DFT results

Calculations on orthorhombic AgAu₄I₅ in C222₁ with r2SCAN, on the structure from HSEsol yield an electronic contribution to the dielectric constant (r2SCAN) of 5.44.